Calculated properties

According to hybrid DFT (HSE06), ZrO2 (polar orthorhombic, Pca2_1) co-doped with La on 3.12% and Sc on 3.12% of cation sites, with charge-compensating vacancies on 1.56% of the O sublattice (no applied stress, one SQS realization with cell contents Zr30LaScO63) has an εr^S (static, mean) of 25.4, a low-frequency dielectric constant along [100], the long axis, at constant strain of 21.7, an ε22(0), electronic plus ionic, at fixed strain of 26.4 and a static k value along the polar c axis at fixed strain of 28.0.
At the DFT-PBEsol level, polar o-Hf0.25Zr0.75O2 with 12.5% of the cations replaced by Ga and 3.12% of the O sites left vacant as compensation (no applied stress, one SQS realization with cell contents Zr21Hf7Ga4O62) (remark: the polar phase is strongly distorted) shows an εr^S (static, mean) of 29.0, a low-frequency dielectric constant along [100], the long axis, at constant strain of 21.5, an ε22(0), electronic plus ionic, at fixed strain of 29.1 and a static k value along the polar c axis at fixed strain of 36.3.
At the hybrid DFT (HSE06) level, the P21/c monoclinic phase of ZrO2 with Ca dopants on 3.12% of cation sites and W co-dopants on 3.12% (no applied stress, one SQS realization with cell contents Zr30CaWO64) shows an εr^S (static, mean) of 19.9, a smallest principal value of εr^S (static) of 16.5, an intermediate principal value of the clamped static dielectric tensor of 20.7 and a highest principal component of the static clamped-strain permittivity of 22.5.
At the r2SCAN+rVV10 with PBEsol's Born charges and ε∞ level, perovskite-phase KTaO3 ((110) film at -2% biaxial strain, space group Cmmm, pseudocubic axes a ≤ b, single domain at 0 K and fixed strain) (remark: this method missed its lab check; a very soft mode makes the permittivity uncertain normal to the film; functionals disagree on whether it's polar; the soft mode is very sensitive to the pseudopotentials) shows an average static dielectric constant of 298, a static k value in the film thickness direction of 620, a static dielectric tensor component εaa of 423, a b-axis static k value of 423 and a c-axis static dielectric constant of 47.8.